Calculated properties

| crystal | symmetry | method | total magnetic moment per atom [μ_B/atom] |
|---|---|---|---|
| Sn2Pb2Mn6ZrP2 | P6/mmm, #191 | r²SCAN | 0.00 |